Simulation summary

formula & symmetry & system & theory & remark & result \\
\hline
2H-WS2 & P63/mmc & Er on W's site & HSE06 & the carriers may be the host's own; not checked against measurements; 4f levels left out & E(−/2−) - E$_{VBM}$ 0.95 eV; E$_{CBM}$ - E(−/2−) 0.64 eV \\
H2S adsorbed on bare Ni(111) & - & coverage 1.20 per nm², intact & vdW-DF2 & at best metastable, as a reacted form is lower in r2SCAN+rVV10 & d$_{min}$(S_ads-Ni_surf) 2.34 Å \\